Calculated properties

YFeSn2 (space group P-1, #2) by r²SCAN → Y-4d N(E_F) per eV per Y atom 0.26, Fe-3d N(E_F) per eV per Fe atom 0.45, Sn-5s N(E_F) per eV per Sn atom 0.016, Sn-5p N(E_F) per eV per Sn atom 0.14
Mg2Hf4Zr (space group Cmmm) by r²SCAN → Hf-5d N(E_F) per eV per Hf atom 0.70, Zr-4d N(E_F) per eV per Zr atom 1.31